Calculated properties

WC gives YPtSn2 [P4/mmm] a computed band gap of 0.00 eV.
HSE03 predicts that tetragonal Hg3S2Te [I-4m2] (lattice parameters set to Cd3S2Te values) has a computed band gap of 0.00 eV.
PBE gives monoclinic Os2BSb [P21] (lattice parameters set to Fe2BSb values) a computed band gap of 0.00 eV.
rev-vdW-DF2 predicts that MoWSSe3 [P3m1] (+3% uniaxial strain along [0001]) has a computed band gap of 0.92 eV.
AM05 predicts that layered hexagonal AlN (initial symmetry P63/mmc) has a computed band gap of 3.26 eV. In experiments on AlN (P63mc), the band gap is 6.1 eV.
HSE06 predicts that rhombohedral PbSiAs2 [R3m] has a computed band gap of 0.45 eV.
AM05 predicts that tetragonal BaRu2P2 [I4/mmm] has a computed band gap of 0.00 eV.
GW (G₀W₀@PBEsol) predicts that tetragonal SrZrO2Se [P4/mmm] has a computed band gap of 2.89 eV.